DFT results

| Formula | System | Functional | Remark | Back-bond strength as mean ICOHP before modification, W–W bonds that stay intact at surface W bonding to 1 added S [eV] | avg. ICOHP (W–W back bonds, intact), after modification, surface W bound to 1 added S [eV] |
|---|---|---|---|---|---|
| initially clean W(110) after adsorption of 4.7 S atoms per nm² | surface area of 0.85 nm² per cell | r2SCAN+rVV10 | from a provisional projection | -2.60 | -2.45 |